Calculated properties

r2SCAN+rVV10 gives one Ti atom on free-standing monolayer h-BN with a single B vacancy whose 3 rim atoms are replaced by O (where it lands) (remark: this method missed its lab check) a distance from the sheet's mid-plane of 1.04 angstrom.
r2SCAN + spin-orbit coupling + Boltzmann transport with a constant mean free path gives LuHCl in R-3m (r2SCAN structure) (remark: the same calculation in r2SCAN missed its lab check; without dispersion, so weakly bound layers or chains may lie too far apart; so anisotropic that a polycrystal's value can lie far from the mean; numerically unsure, as it hardly conducts in one direction) an apparent carrier concentration from the magnitude of the mean Hall coefficient at 295 K of 0.0990 ×10²² cm⁻³.
HSE06 on r2SCAN geometries gives an In atom (with a share of the trapped electrons; neighbours O at 2.16, 2.19, 2.48 and 2.56 Å; nearest metal Ga at 2.61 Å; 1.82 Å from the defect) at an O vacancy holding one H (charge -1; as H on metal; the missing O was bonded to 3 Ga; nearest metals Ga at 1.6 Å, In at 1.8 Å, Ga at 2.1 Å, Ga at 3.1 Å and Ga at 3.4 Å) in amorphous In-Ga oxide (In:Ga = 1:5) (remark: such values missed their lab check, which had only other elements; a learned potential made the glass; metals trap two of the electrons, and in HSE06 such forms are almost never as stable as charge +1; the sign means little, as η is near 1) an indium-115 quadrupolar coupling C_Q of 313 MHz and an electric field gradient asymmetry parameter of 0.92.
DFT-PBEsol predicts that monoclinic (P21/c) ZrO2 with Y on 6.25% of the cation sites and Ta on 6.25% of the cation sites (clamped to the polar phase's (001) plane at +2% biaxial strain, in its own lowest orientation, one quasi-random Zr28Y2Ta2O64 cell) (remark: not checked against measurements) has a smallest pseudocubic lattice constant of 5.152 angstrom, a middle pseudocubic lattice parameter of 5.160 angstrom and a longest pseudocubic lattice constant of 5.366 angstrom.
HSE06 ΔSCF on r2SCAN geometries gives an In atom (with a share of the trapped electrons; neighbours O at 2.07, 2.15 and 2.27 Å; nearest metal Ga at 2.70 Å; 2.58 Å from the defect) at interstitial H (charge -1; as a hydroxyl; nearest metals In at 2.6 Å, Ga at 2.6 Å, In at 2.6 Å, Ga at 2.9 Å and Ga at 3.3 Å) in amorphous In-Ga-Zn oxide (In:Ga:Zn = 1:2:1) (remark: not checked against measurements; a learned potential made the glass; metals trap two of the electrons, and in HSE06 such forms are almost never as stable as charge +1; includes a lasting rearrangement of the glass; without the cell's charged background, about 0.2 eV higher per unit of positive charge) an In 3d chemical shift in binding energy, referenced to the average of all In sites in the defect-free film of 0.05 eV.
transition-state theory on r2SCAN+rVV10 gives the reaction Sc (adatom) + Ga (top layer) → Sc (top layer) + Ga (adatom) (an adatom's exchange into the top layer) on clean (10-10) surface of GaN (1.32 nm² surface cell) (remark: not checked against measurements) a log10(k/s⁻¹) at 700 °C of 10.6, a log10(k/s⁻¹) at 900 °C of 11.0 and a log10(k/s⁻¹) at 1100 °C of 11.2.
RPBE gives complex of one Re atom on an Al site and one Al vacancy in tetragonal Re2Al in I4/mmm (remark: the same calculation in r2SCAN missed its lab check on diffusion in compounds) a migration barrier perpendicular to the c axis of 3.13 eV, an activation energy for diffusion in the basal plane (formation + migration), stoichiometric crystal at 300 °C of 6.86 eV, a diffusion barrier within the basal plane with the lowest metastable state along the pathway as the energy zero of 2.91 eV, a migration energy Em (∥ c) of 4.33 eV, a Q∥c (formation plus migration), stoichiometric crystal at 300 °C of 8.07 eV and an activation energy for c-axis migration, measured from the lowest-lying metastable configuration on the path of 4.13 eV.
PBEsol + spin-orbit coupling + Landauer transport gives the Σ19 (32-50) twin boundary in WC-type WC (remark: the same calculation in r2SCAN missed its lab check on pure metals' clean boundaries) a RA product of 10.6 fΩ m², an electron reflection coefficient R (mean) of 74.3 % and a Landauer G/A of 0.06992 ×10¹⁵ S/m².
r2SCAN-D4//ωB97X-D3(BJ) predicts that F⁺ fragment ion production via e⁻ + ZrHF2 → ZrHF + F⁺ + 2e⁻ in the gas phase (remark: not checked against measurements) has a 0 K thermochemical limit for the reaction of 24.41 eV.
ωB97X-D3(BJ) predicts that the product complex of the gas-phase reaction Al(CH3CH(CH3)O)(CH3)2 + SiF(OH)(OSiH3)2 → Al(OSiF(OSiH3)2)(CH3)2 + CH3CH(CH3)OH (singlet; second reactant: a molecular model of a silanol beside a fluoride; surface modeled: silica) has a r(Al–O) of the scissile bond of 1.95 angstrom, a Mayer bond index of the Al-O bond that the reaction cleaves of 0.50, a r(H–O) of the scissile bond of 2.58 angstrom, a Mayer bond index of the H-O bond that the reaction cleaves of 0.00, a separation of the aluminum and oxygen atoms between which the reaction forms a bond of 1.76 angstrom and an Al-O Mayer bond order (bond formed by the reaction) of 0.89.
r2SCAN+rVV10 predicts that wz-AlN:Zn,V with 4.17% Zn and 2.08% V as percentages of all cation sites (cell and ions relaxed to zero stress, one Al45Zn2VN48 SQS cell, single ferroelectric domain) (remark: this method missed its lab check) has a piezoelectric tensor component d33 of 5.4 pm/V, a piezoelectric tensor component d31 of -2.2 pm/V, a piezoelectric tensor component d15 of -2.5 pm/V and a thin-film piezoelectric coefficient d33,f along c, substrate-clamped of 4.06 pm/V.
CCSD(T)//PBE0-D3(BJ) predicts that the gas-phase reaction ZnMe2(NHMe2) → ZnMe2 + HNMe2 (remark: not checked against measurements) has a bond dissociation enthalpy at 298 K of 45.2 kJ mol⁻¹.
r2SCAN + Boltzmann transport with a constant mean free path predicts that orthorhombic Y2Ni2Ga in Immm (crystal structure from r²SCAN, cell edges a, b, c in order of increasing length) (remark: not checked against measurements) has an orbital magnetoresistance with the field perpendicular to the current (three-axis average, field × mean free path = 100 T nm) of 1.6 %, an orbital magnetoresistance with the field perpendicular to the current (three-axis average, field × mean free path = 1000 T nm) of 35 %, a longitudinal orbital magnetoresistance Δρ/ρ at Bℓ = 100 T nm, averaged over three axes of 0.94 % and a longitudinal orbital magnetoresistance Δρ/ρ at Bℓ = 1000 T nm, averaged over three axes of 19 %.
ωB97M-V//ωB97X-D3(BJ) predicts that the gas-phase ion-pair formation e⁻ + TiEtCl2 → TiEtCl⁺ + Cl⁻ + e⁻ (remark: not checked against measurements) has a 0 K thermochemical limit for the reaction of 7.99 eV.
TASK gives an Al DB with three N back bonds near the Si3N4/Al0.25Ga0.75N interfaces on the polar faces (0.7 Å from interface 1 on the Al0.25Ga0.75N side, metal-face Al0.25Ga0.75N(0001) in contact with Si3N4) (remark: one site in one model; the same calculation in HSE06 failed its lab check on Si and SiC) a Hubbard U of the defect level, U_eff, with q = 0 as the middle charge state of 1.10 eV.
PBE0-D3(BJ)//ωB97X-D3(BJ) predicts that the product complex of the gas-phase ligand exchange Rh(acac)3 + BH3 → RhH(acac)2 + BH2OC(CH3)(CHC(CH3)(O)) (singlet; acac: acetylacetonate) (remark: not checked against measurements) has a ΔH(298 K) relative to separated reactants of -166.7 kJ mol⁻¹.
B3LYP-D4/C-PCM gives the second intermediate state on the reaction path for Sn–O bond rupture by HF in water-solvated Sn(OH)3-OSn(OH)3 (cluster model for SnO2) (no further explicit waters, etchant at 1 mol/L, a path on which the metal first binds the new group; at this point: with the bond whole and a new group other than water on the metal) a r(Sn–O_leaving) of 2.199 angstrom, a new Sn–F bond length of 2.006 angstrom and an angle of the new bond relative to the bond to the leaving group of 179 degrees.
B2GP-PLYP-D3(BJ)//ωB97X-D3(BJ) gives the gas-phase dissociation Ru(C4H6)(CO)3 → Ru(CO)3 + 1,3-C4H6 (ligand: butadiene) (remark: not checked against measurements) a BDE(0 K) of 2.89 eV.
transition-state theory on rev-vdW-DF2//r2SCAN+rVV10 predicts that the reaction [C6H17N2Si]* + Hf(NEtMe)4 → NEtMe* + [C6H17N2Si]Hf(NEtMe)3* (Hf(NEtMe)4 = tetrakis(ethylmethylamido)hafnium) at a full inhibitor layer of bis(dimethylamino)dimethylsilane (bound by SiMe2(NMe2)2 → SiC6H17N2* + ½ H2; 1.9 per nm²), less one molecule per cell, on clean Ru(0001) (1.57 nm² supercell, gas pressure 10 Pa) (remark: not checked against measurements; from a constrained structure, not a true saddle; the final products' energy is unknown; with estimated vibrations) has a log10 of the net rate per site in s⁻¹ at 150 °C, ignoring competing reactions of -24.8, a log10 of the net rate per site in s⁻¹ at 250 °C, ignoring competing reactions of -21.4 and a log10 of the net rate per site in s⁻¹ at 350 °C, ignoring competing reactions of -19.0.
DFT-HSE06 gives a Cr dopant on an Al site (Cr_Al) in alpha-Al2O3 in R-3c (charge 0, spin 3/2, about C3 symmetry, nucleus: Al with 6 O at 1.85 to 1.99 Å, 2.64 Å from the atom with the most spin) a ²⁷Al CQ of 2.84 MHz, an asymmetry parameter η of 0.00 and a local spin population from Voronoi analysis of 0.002 electrons.
DFT-r2SCAN gives H_O (one H on an O site) in amorphous In-Ga-Zn oxide with In:Ga:Zn = 1:3:6 (charge: +1, H–In bonds: 1.86 Å and 2.30 Å, nearest O to H: 2.61 Å) (remark: a learned potential made the glass; this method's wavenumbers just missed their lab check) a frequency of the highest harmonic H mode of 1313 cm-1 and a QB(H) of -0.46 e.
ωB97M-V//ωB97X-D3(BJ) gives MoCl2Br⁻ formation by gas-phase elimination of atomic Cl from MoCl3Br⁻ (remark: not checked against measurements) a reaction energy for dissociation at 0 K of 3.66 eV.
DFT-HSE06 predicts that a vacancy–vacancy defect pair (Vac_Si–Vac_C) in 4H-SiC (4H crystal, C and Si lattice sites both hexagonal, Q = +1, electron spin 3/2, roughly C3v defect geometry) (remark: a state with opposed spins is lower; not HSE06's ground state) has a total net spin on carbon atoms of 2.81 electrons and a total net spin on silicon atoms of 0.19 electrons.
RPBE//rev-vdW-DF2 gives the (01-11) surface plane of trigonal Ni2Al3 in P-3m1 (outer planes as cut: Ni/Al/Ni/Al at depths of 0.0/0.5/1.1/1.4 Å, axes: 4.0 × 4.0 × 4.9 Å) (remark: not checked against measurements) a vacuum work function of 4.36 eV.